r²SCAN+rVV10 run on Rb2S (Pnma, orthorhombic) finished: electrons per atom (filled shells, Rb 4p) = 6.0, band centre from the valence band top (filled shells, Rb 4p) = -10.81 eV, electrons per atom (filled shells, S 3p) = 5.4, band centre from the valence band top (filled shells, S 3p) = -0.37 eV
r²SCAN run on LaIrIn (Pnma, orthorhombic) finished: electrons per atom (filled shells, La 5d) = 2.2, band centre from the Fermi level (filled shells, La 5d) = -2.51 eV, electrons per atom (filled shells, La 4f) = 0.2, band centre from the Fermi level (filled shells, La 4f) = -1.70 eV, electrons per atom (filled shells, Ir 5d) = 8.1, band centre from the Fermi level (filled shells, Ir 5d) = -2.23 eV
r²SCAN run on Eu3Al2P4 (C2/c) finished: electrons per atom (filled shells, Eu 5d) = 1.4, electrons per atom (filled shells, Eu 4f) = 6.9, band centre from the Fermi level (filled shells, Eu 4f) = -0.38 eV, electrons per atom (filled shells, Al 3p) = 1.8, electrons per atom (filled shells, P 3p) = 3.9, band centre from the Fermi level (filled shells, P 3p) = -3.30 eV
r²SCAN run on Sc6GaSn2 (P-62m, hexagonal) finished: electrons per atom (filled shells, Sc 3d) = 1.8, band centre from the Fermi level (filled shells, Sc 3d) = -1.34 eV, electrons per atom (filled shells, Ga 4s) = 1.2, band centre from the Fermi level (filled shells, Ga 4s) = -6.54 eV, electrons per atom (filled shells, Ga 4p) = 3.0, band centre from the Fermi level (filled shells, Ga 4p) = -1.78 eV
r²SCAN run on ZrPd14In (P4/mmm, tetragonal) finished: electrons per atom (filled shells, Zr 4d) = 2.7, band centre from the Fermi level (filled shells, Zr 4d) = -3.25 eV, electrons per atom (filled shells, Pd 4d) = 9.3, band centre from the Fermi level (filled shells, Pd 4d) = -2.58 eV, electrons per atom (filled shells, In 5s) = 1.1, band centre from the Fermi level (filled shells, In 5s) = -6.54 eV
r²SCAN run on Tl2ThU3O12 (R-3m) finished: electrons per atom (filled shells, O 2p) = 4.5, band centre from the valence band top (filled shells, O 2p) = -1.88 eV
r²SCAN run on Rh2WGa (P4/mmm, tetragonal) finished: electrons per atom (filled shells, Ga 4p) = 2.2, band centre from the Fermi level (filled shells, Ga 4p) = -4.75 eV
r²SCAN run on La3Mg3Ru2 (C2/m, monoclinic) finished: electrons per atom (filled shells, La 5d) = 2.5, band centre from the Fermi level (filled shells, La 5d) = -1.82 eV, electrons per atom (filled shells, La 4f) = 0.2, band centre from the Fermi level (filled shells, La 4f) = -1.50 eV, electrons per atom (filled shells, Ru 4d) = 7.6, band centre from the Fermi level (filled shells, Ru 4d) = -2.04 eV
r²SCAN run on La2RhIr (Amm2) finished: electrons per atom (filled shells, La 5d) = 2.1, band centre from the Fermi level (filled shells, La 5d) = -2.17 eV, electrons per atom (filled shells, La 4f) = 0.2, band centre from the Fermi level (filled shells, La 4f) = -1.57 eV, electrons per atom (filled shells, Rh 4d) = 8.4, band centre from the Fermi level (filled shells, Rh 4d) = -1.95 eV
r²SCAN run on BaAg2ZnGa (Imm2) finished: electrons per atom (filled shells, Ga 4s) = 1.6, band centre from the Fermi level (filled shells, Ga 4s) = -5.82 eV, electrons per atom (filled shells, Ga 4p) = 2.9, band centre from the Fermi level (filled shells, Ga 4p) = -2.09 eV
r²SCAN+U run on CrVO3 (P1) finished: electrons per atom (filled shells, Cr 3d) = 4.1, band centre from the valence band top (filled shells, Cr 3d) = -3.19 eV, electrons per atom (filled shells, V 3d) = 3.1, band centre from the valence band top (filled shells, V 3d) = -2.51 eV, electrons per atom (filled shells, O 2p) = 5.0, band centre from the valence band top (filled shells, O 2p) = -4.67 eV
r²SCAN run on Sr2Rh3CuGa4 (P-4m2, tetragonal) finished: electrons per atom (filled shells, Rh 4d) = 8.5, band centre from the Fermi level (filled shells, Rh 4d) = -2.36 eV, electrons per atom (filled shells, Cu 3d) = 9.7, band centre from the Fermi level (filled shells, Cu 3d) = -3.34 eV, electrons per atom (filled shells, Ga 4s) = 1.3, band centre from the Fermi level (filled shells, Ga 4s) = -6.70 eV